A Zn atom (bonded to 4 O at 1.90 to 2.03 Å) (the 2nd highest in coupling of 4 such) in amorphous In-Zn-O with In:Zn = 1:3 (defect-free, melt-quenched sample 5) was studied in r2SCAN with semicore states (remark: such values missed their lab check; a learned potential made the glass), where its ⁶⁷Zn C_Q equals -19.8 MHz.

A Zn atom (bonded to 4 O; 3.76 Å from the defect) at an O vacancy with one H 2.6 Å away (charge -1; as H on metal; the missing O was bonded to 1 Ga and 2 Zn; the metals nearest to the vacant site are Zn at 1.4 Å, Zn at 1.5 Å, Zn at 1.8 Å, Ga at 2.5 Å and Zn at 2.9 Å) in amorphous Ga-Zn oxide (Ga:Zn = 1:5) was studied in LAK on r2SCAN geometries (remark: such values missed their lab check; a learned potential made the glass; it may ionize in a larger cell; metals trap two of the electrons, and in HSE06 such forms are almost never as stable as charge +1), where its ⁶⁷Zn C_Q equals 13.3 MHz.

A Zn atom (bonded to 3 O; 2.93 Å from the defect) at interstitial H (charge +1; as a hydroxyl; nearest metals Ga at 2.3 Å, Ga at 2.5 Å, Ga at 2.5 Å, Ga at 2.7 Å and Zn at 2.8 Å) in amorphous Ga-Zn-O with Ga:Zn = 2:1 was studied in HSE06 on r2SCAN geometries (remark: such values missed their lab check; a learned potential made the glass; includes a lasting rearrangement of the glass; the sign means little, as η is near 1), where its ⁶⁷Zn C_Q equals 43.5 MHz.

A Zn atom (bonded to 5 O; 3.53 Å from the defect) at interstitial H (charge -1; as H on metal; nearest metals Zn at 1.6 Å, Zn at 1.8 Å, Ga at 3.1 Å, Ga at 3.2 Å and Zn at 3.3 Å) in amorphous Ga-Zn-O with Ga:Zn = 1:1 was studied in LAK on r2SCAN geometries (remark: such values missed their lab check; a learned potential made the glass; usually not the lowest form at this charge), where its ⁶⁷Zn C_Q equals 17.7 MHz.

Within HSE06 on r2SCAN geometries, a Zn atom (bonded to 4 O; 2.96 Å from the defect) at an O vacancy holding two H (charge +2; as one H on metal and a hydroxyl; the missing O was bonded to 1 In and 2 Zn; nearest metals Zn at 1.7 Å, In at 2.1 Å, Zn at 2.5 Å, In at 3.4 Å and In at 3.5 Å) in amorphous In-Zn-O with In:Zn = 2:1 (remark: such values missed their lab check; a learned potential made the glass) is found to have a ⁶⁷Zn C_Q of -28.3 MHz.

A Zn atom (bonded to 4 O; 3.75 Å from the defect) at interstitial H (charge +1; as a hydroxyl; nearest metals Zn at 2.4 Å, Zn at 2.4 Å, Zn at 2.6 Å, Zn at 2.6 Å and In at 2.7 Å) in amorphous In-Zn oxide (In:Zn = 1:5) was studied in DFT (r2SCAN) (remark: such values missed their lab check; a learned potential made the glass), where its ⁶⁷Zn C_Q equals 10.1 MHz and its ηQ equals 0.73.

A Zn atom (bonded to 4 O at 1.88 to 2.09 Å) in amorphous oxide with a metal composition of In:Ga:Zn = 2:1:3 (defect-free, melt-quenched sample 7) was studied in LAK on r2SCAN geometries (remark: such values missed their lab check; a learned potential made the glass; the sign means little, as η is near 1), where its ⁶⁷Zn C_Q equals -23.8 MHz.

A Zn atom (bonded to 4 O; 3.22 Å from the defect) (the higher in coupling of 2 such) at an O vacancy (charge 0; the missing O was bonded to 2 In and 2 Zn; nearest metals In at 1.7 Å, Zn at 2.1 Å, Zn at 2.4 Å, In at 2.6 Å and Zn at 3.2 Å) in amorphous In-Zn-O with In:Zn = 1:2 was studied in LAK on r2SCAN geometries (remark: such values missed their lab check; a learned potential made the glass; it may ionize in a larger cell), where its ⁶⁷Zn C_Q equals 27.7 MHz.

Within LAK on r2SCAN geometries, a Zn atom (bonded to 4 O at 1.87 to 2.11 Å) in amorphous In-Zn-O with In:Zn = 1:1 (defect-free, melt-quenched sample 7) (remark: such values missed their lab check; a learned potential made the glass) is found to have a ⁶⁷Zn C_Q of 36.7 MHz.

A Zn atom (bonded to 4 O; 3.28 Å from the defect) at an O vacancy holding one H (charge +1; as H on metal; the missing O was bonded to 1 Ga and 3 Zn; nearest metals Zn at 1.8 Å, Zn at 1.8 Å, Zn at 2.2 Å, Ga at 2.7 Å and Zn at 3.3 Å) in amorphous In-Ga-Zn oxide (In:Ga:Zn = 1:1:2) was studied in HSE06 on r2SCAN geometries (remark: such values missed their lab check; a learned potential made the glass), where its ⁶⁷Zn C_Q equals -23.1 MHz.

Within LAK on r2SCAN geometries, a Zn atom (bonded to 4 O; 2.21 Å from the defect) at interstitial H (charge -1; as a hydroxyl; nearest metals Zn at 2.2 Å, Zn at 2.4 Å, Zn at 2.4 Å, Zn at 2.5 Å and Zn at 2.6 Å) in amorphous Ga-Zn-O with Ga:Zn = 1:2 (remark: such values missed their lab check; a learned potential made the glass; metals trap two of the electrons, and in HSE06 such forms are almost never as stable as charge +1; includes a lasting rearrangement of the glass) is found to have a ⁶⁷Zn C_Q of 32.9 MHz.

Within LAK on r2SCAN geometries, a Zn atom (bonded to 4 O at 1.93 to 2.09 Å) in amorphous In-Ga-Zn oxide (In:Ga:Zn = 1:3:6) (defect-free, quenched sample 5) (remark: such values missed their lab check; a learned potential made the glass) is found to have a ⁶⁷Zn C_Q of 14.0 MHz.

Within DFT (r2SCAN), a Zn atom (bonded to 4 O; to 5 O without the defect; 3.87 Å from the defect) at interstitial H (charge -1; as a hydroxyl; nearest metals Ga at 2.4 Å, Ga at 2.6 Å, Ga at 2.6 Å, Zn at 2.7 Å and Zn at 2.8 Å) in amorphous oxide with a metal composition of In:Ga:Zn = 1:1:4 (remark: such values missed their lab check; a learned potential made the glass; it may ionize in a larger cell; metals trap two of the electrons, and in HSE06 such forms are almost never as stable as charge +1; includes a lasting rearrangement of the glass) is found to have a ⁶⁷Zn C_Q of -14.4 MHz and a ηQ of 0.65.

A Zn atom (bonded to 4 O; 3.39 Å from the defect) at an O vacancy (charge +2; the missing O was bonded to 1 In, 2 Ga and 1 Zn; nearest metals Zn at 2.2 Å, Ga at 2.3 Å, Ga at 2.4 Å, In at 2.5 Å and Zn at 3.4 Å) in amorphous In-Ga-Zn oxide (In:Ga:Zn = 3:1:2) was studied in HSE06 on r2SCAN geometries (remark: such values missed their lab check; a learned potential made the glass), where its ⁶⁷Zn C_Q equals 30.0 MHz.

A Zn atom (bonded to 4 O; 2.20 Å from the defect) at an O vacancy (charge +2; the missing O was bonded to 2 In and 2 Zn; nearest metals Zn at 2.2 Å, In at 2.2 Å, Zn at 2.6 Å, In at 2.6 Å and Ga at 3.3 Å) in amorphous oxide with a metal composition of In:Ga:Zn = 5:1:6 was studied in LAK on r2SCAN geometries (remark: such values missed their lab check; a learned potential made the glass), where its ⁶⁷Zn C_Q equals -25.9 MHz.

A Zn atom (bonded to 5 O at 1.98 to 2.13 Å) in amorphous In-Ga-Zn oxide (In:Ga:Zn = 3:1:1) (defect-free, quenched sample 8) was studied in LAK on r2SCAN geometries (remark: such values missed their lab check; a learned potential made the glass), where its ⁶⁷Zn C_Q equals 6.9 MHz.